Calculated properties

When monoclinic CdI$_{4}$Mg (space group P2$_{1}$/m) is calculated with PBE+D3(BJ), the mean electron mass is 0.31 m_e.
When monoclinic GaN$_{4}$ScY$_{2}$ (space group C2/m) is calculated with GGA-PBE, the mean electron mass is 0.29 m_e.
We ran PBE+D3 on a two-dimensional (2D) nanosheet of hexagonal Ga$_{2}$SeTe (space group P6$_{3}$mc) (4 layers) and found that its mean electron mass is 0.15 m_e.
When monoclinic CdMgO$_{3}$Zn (space group Cm) is calculated with GGA-PBE, the mean electron mass is 0.18 m_e.
When TiSnSi2O8 (space group P3m1) is calculated with r²SCAN, the mean electron mass is 1.18 m_e.
When orthorhombic Ba$_{2}$ScSe$_{5}$Y (space group Cmc2$_{1}$) is calculated with GGA-PBEsol, the mean electron mass is 0.47 m_e.
When rhombohedral F$_{4}$KY (space group R$\bar{3}$m) is calculated with GGA-PBE, the mean electron mass is 0.56 m_e.
We ran r2SCAN+rVV10 on triclinic O$_{12}$Si$_{3}$SnTi$_{2}$ (space group P1) and found that its mean electron mass is 1.20 m_e.
We ran r²SCAN on Ba5Ta2Nb2O15 (space group P-3m1) and found that its mean electron mass is 0.90 m_e.
We ran GGA-PBEsol on Li2CdGeS4 (space group Pmn21) and found that its mean electron mass is 0.26 m_e.
When trigonal Mg$_{3}$O$_{8}$Si$_{2}$Zn (space group P$\bar{3}$m1) is calculated with GGA-PBEsol, the mean electron mass is 0.38 m_e.
We ran DFT-LDA on monoclinic Hf$_{3}$S$_{16}$SnZr$_{4}$ (space group C2/m) (remark: doubtful: the gap is so narrow that the bands may be inverted) and found that its mean electron mass is 0.49 m_e.
We ran PBE+D3(BJ) on Mg3ZnSe4 (space group R-3m) and found that its mean electron mass is 0.26 m_e.
When monoclinic HfSSe (space group Cm) is calculated with PBE+D3(BJ) (remark: doubtful), the mean electron mass is 0.48 m_e.
When Yb4SO3 (space group Pm-3m) is calculated with GGA-PBE, the mean electron mass is 0.42 m_e.
We ran mBJ on orthorhombic Al$_{8}$As$_{3}$Bi$_{2}$Sb$_{3}$ (space group Fmm2) and found that its mean electron mass is 0.12 m_e.
When CsRb3Se6 (space group Cm) is calculated with GGA-PBEsol, the mean electron mass is 0.50 m_e.
We ran DFT-LDA on Zn2SiGeN4 (space group Pc) and found that its mean electron mass is 0.28 m_e.
When a sheet of As2Se3 is calculated with revTPSS, the mean electron mass is 0.95 m_e.
When YSc2In3N6 (space group C2/m) is calculated with GGA-PBEsol (remark: doubtful), the mean electron mass is 0.21 m_e.
When monoclinic BiLi$_{2}$NbO$_{6}$ (space group C2/m) is calculated with GGA-PBE, the mean electron mass is 0.67 m_e.
When monoclinic Cd$_{4}$HgMgSe$_{6}$ (space group Cm) is calculated with AM05, the mean electron mass is 0.07 m_e.
When cubic Cl$_{4}$CsK$_{3}$ (space group Pm$\bar{3}$m) is calculated with rSCAN, the mean electron mass is 0.46 m_e.
We ran r²SCAN on a sheet of Ge4SSeTe2 (space group Pm) (1 layer) (remark: doubtful) and found that its mean electron mass is 0.27 m_e.
We ran optB88-vdW on trigonal Hf$_{3}$S$_{3}$Se$_{2}$Te (space group P31m) and found that its mean electron mass is 0.50 m_e.
When a two-dimensional (2D) nanosheet of 3R-MoSe$_{2}$ (4 layers) is calculated with TPSS, the mean electron mass is 0.65 m_e.
When triclinic Al$_{3}$AsIn$_{3}$P$_{5}$ (space group P1) is calculated with GGA-PBE, the mean electron mass is 0.15 m_e.
When monoclinic Mo$_{3}$S$_{8}$W (space group Cm) is calculated with GGA-PBE (remark: doubtful), the mean electron mass is 0.60 m_e.
We ran DFT-LDA on BaCaMo2O8 (space group I-4) (remark: doubtful) and found that its mean electron mass is 2.18 m_e.
When orthorhombic GaInN$_{2}$ (space group Pmc2$_{1}$) is calculated with GGA-PBE, the mean electron mass is 0.05 m_e.
When tetragonal AgLi$_{2}$NbS$_{4}$ (space group P$\bar{4}$2m) is calculated with WC, the mean electron mass is 1.12 m_e.
We ran rev-vdW-DF2 on trigonal GaInSe$_{2}$ (space group P$\bar{3}$m1) (remark: doubtful: the gap is so narrow that the bands may be inverted) and found that its mean electron mass is 0.07 m_e.